WC in P6̄m2, WC-type structure, in biaxial tension in (0001), equal strains in the plane, free along its normal by r²SCAN (remark: past the first instability in r2SCAN) => mean in-plane true stress σ∥ (biaxial ε = 16%) 71.3 GPa, mean in-plane true stress σ∥ (biaxial ε = 18%) 72.6 GPa, mean in-plane true stress σ∥ (biaxial ε = 20%) 72.5 GPa, mean in-plane true stress σ∥ (biaxial ε = 22%) 69.4 GPa
PtAl2 in Fm-3m, fluorite-type structure, in biaxial tension in (111), equal strains in the plane, free along its normal by r²SCAN (remark: past the first instability in r2SCAN) => mean in-plane true stress σ∥ (biaxial ε = 20%) 24.5 GPa, mean in-plane true stress σ∥ (biaxial ε = 22%) 24.0 GPa
Al₃Nb in I4/mmm, D022 structure, in biaxial tension in (100), equal strains in the plane, free along its normal by r²SCAN => mean in-plane true stress σ∥ (biaxial ε = 0.8%) 2.23 GPa, mean in-plane true stress σ∥ (biaxial ε = 2%) 5.27 GPa, mean in-plane true stress σ∥ (biaxial ε = 4%) 9.61 GPa, mean in-plane true stress σ∥ (biaxial ε = 6%) 13.1 GPa, mean in-plane true stress σ∥ (biaxial ε = 8%) 15.7 GPa